| Compound | Space group | System | Method | Remark | Result | expt. |
|---|---|---|---|---|---|---|
| Rh4CuAl3 | R-3m | [1-100] axis strained by +1%, remaining dimensions unchanged | DFT (r2SCAN) | - | DOS near EF (about ±0.2 eV) 0.350 states/eV per atom; strain energy 1.423 meV per atom; tension-positive uniaxial stress 3.506 GPa | - |
| Y6In2O | Fm-3m | - | DFT (LDA) | - | DOS near EF (about ±0.2 eV) 0.882 states/eV per atom | - |
| TiCo4Ge3 | I4/mmm | +1.2% biaxial strain in the (001) plane | DFT (r2SCAN) | - | DOS near EF (about ±0.2 eV) 0.231 states/eV per atom; electron spin polarization in an energy window around EF 72.81 %; max. atomic spin moment ms 1.064 μB | - |
| PdGe2 | C2/m | - | DFT (PBEsol) | - | DOS near EF (about ±0.2 eV) 0.346 states/eV per atom | - |
| Ta2FeIr3 | Cmmm | - | AM05 | - | DOS near EF (about ±0.2 eV) 0.493 states/eV per atom | - |
| Pd8Te | I4/mmm | ε_[110] = +2.25%, uniaxial | hybrid DFT (HSE06) | - | DOS near EF (about ±0.2 eV) 0.569 states/eV per atom | - |
| YCu2AlIn | I4mm | at 5 GPa | DFT (PBEsol) | - | DOS near EF (about ±0.2 eV) 0.524 states/eV per atom | - |
| HgTlAsSe | R3m | - | DFT (r2SCAN) | - | DOS near EF (about ±0.2 eV) 0.041 states/eV per atom | - |
| Rh2Pd2SbAs | P4mm | [110] axis strained by +2%, remaining dimensions unchanged | hybrid DFT (HSE06) | - | DOS near EF (about ±0.2 eV) 0.125 states/eV per atom | - |
| NpP | P-6m2 | - | DFT (PBEsol) | - | DOS near EF (about ±0.2 eV) 2.644 states/eV per atom; average band velocity magnitude at EF 1.097 10⁵ m/s; electron spin polarization in an energy window around EF 90.86 %; Hill shear modulus 28.66 GPa; E_VRH 77.58 GPa; max. atomic spin moment ms 3.297 μB | NpP (NaCl type, Fm-3m): ordered moment = 1.8 μB (for Np, smaller of two moments in 3+3- structure) |
| CrTa2NbN4 | R3m | - | DFT (r2SCAN) | - | DOS near EF (about ±0.2 eV) 0.382 states/eV per atom; electron spin polarization in an energy window around EF 4.43 %; max. atomic spin moment ms 2.754 μB | - |
| In3Te2 | R-3m | at 3 GPa | DFT (r2SCAN) | - | DOS near EF (about ±0.2 eV) 0.293 states/eV per atom | - |
| VPt3 | P63/mmc | ferromagnetic | PBEsol+SOC | - | DOS near EF (about ±0.2 eV) 1.125 states/eV per atom; max. atomic spin moment ms 0.409 μB; highest atom-resolved orbital moment mL in absolute value 0.014 μB | VPt3 (phase not stated): ordered moment = 1 μB (for V, 1.7 K, atomically ordered) |
| ZrCrIr6 | P4/mmm | - | r²SCAN+SOC | - | DOS near EF (about ±0.2 eV) 0.747 states/eV per atom; max. atomic spin moment ms 2.407 μB; highest atom-resolved orbital moment mL in absolute value 0.054 μB | - |
| Hf2In2C | R-3m | biaxially strained by +3% in the (0001) plane, cell otherwise fixed | DFT (r2SCAN) | - | DOS near EF (about ±0.2 eV) 0.332 states/eV per atom; mean in-plane stress (negative in compression) 7.191 GPa | - |
| NaAlSi | P4/nmm | -2% (001) biaxial strain | DFT (PBEsol) | - | DOS near EF (about ±0.2 eV) 0.174 states/eV per atom; strain energy 6.751 meV per atom; mean in-plane stress (negative in compression) -2.440 GPa | - |
| TeO2Cl2 | P4/mmm | - | rev-vdW-DF2 | doubtful: two programs disagree under rev-vdW-DF2 | DOS near EF (about ±0.2 eV) 0.209 states/eV per atom | - |
| HfTi3N2 | P4mm | - | hybrid DFT (HSE06) | - | DOS near EF (about ±0.2 eV) 0.336 states/eV per atom | - |
| Hf4Ru3Zn | P4/mmm | at 2 GPa | DFT (PBEsol) | - | DOS near EF (about ±0.2 eV) 0.271 states/eV per atom | - |
| RhNi2Cu5 | C2/m | - | DFT (PBEsol) | - | DOS near EF (about ±0.2 eV) 1.111 states/eV per atom | - |
| NaCl-type ScSb | - | - | AM05+SOC | - | DOS near EF (about ±0.2 eV) 0.189 states/eV per atom | - |
| Pd5PbP | P4/mmm | - | DFT (PBEsol) | - | DOS near EF (about ±0.2 eV) 0.403 states/eV per atom; Hill shear modulus 47.18 GPa; E_VRH 129.5 GPa; C11 233.9 GPa; C12 175.4 GPa; C13 117.5 GPa | - |
| ZrTiVN3 | P3m1 | +1.6% (0001) biaxial strain | DFT (PBEsol) | - | DOS near EF (about ±0.2 eV) 0.530 states/eV per atom; strain energy 7.264 meV per atom; mean in-plane stress (negative in compression) 7.226 GPa | - |
| Ge3S2Te4 | P3m1 | +1% biaxial strain in the (0001) plane, other dimensions held | r²SCAN+rVV10 | - | DOS near EF (about ±0.2 eV) 0.587 states/eV per atom; strain energy 1.536 meV per atom; mean in-plane stress (negative in compression) 1.030 GPa | - |